DFT results

r2SCAN run on orthorhombic InO4Ta (#65) finished: longest distance from Ta to its first shell of neighbours = 2.023 Å
r2SCAN run on orthorhombic ordered Ta0.5Nb0.5P (#25) finished: longest distance from Ta to its first shell of neighbours = 2.540 Å